tetragonal Ti2Ir9Ni (space group P4/mmm), neutral H(i), 48-site supercell, all Δμ = 0 relative to the elemental phases by LDA (remark: doubtful: it includes the strain energy of another functional's geometry) → ΔEf -0.37 eV